formula & symmetry & method & largest long-lived d-shell local moment in the paramagnetic state [μB] & maximum equal-time d-shell moment [μB] & quasiparticle mass renormalization \\
\hline
MnCoSi2 & P4/mmm & PBEsol+DMFT & 0.086 & 1.714 & 1.208 \\